DFT results

Task: estimate the MACE-MPA-0 (machine-learned potential) result for GaMn₄Nb₄Ni₄Tl₃ [P4̄3m] (remark: not the ground state).
Answer: heat of formation 0.13 eV/atom

Q: What does BEEF-vdW give for CoOSc₂ [R3̄m]?
A: The heat of formation is -1.49 eV/atom.

Task: estimate the MACE-MPA-0 (machine-learned potential) result for Co₄Fe [R3̄m].
Answer: heat of formation 0.05 eV/atom

Q: What does r2SCAN give for Ge₂MoNi₂Si₄ [C222]?
A: The heat of formation is 0.13 eV/atom.